First-principles data

Cd2SeI2 [Cmc21, #36] by the RPA on a reaction (on r²SCAN's orbitals) → energy required to release solid iodine in the random phase approximation (RPA) 1.04 eV per I atom
Cs2SnI4 [Cmce], reaction: release_I by the RPA on a reaction (on r²SCAN's orbitals) → energy required to release solid iodine in the random phase approximation (RPA) 0.80 eV per I atom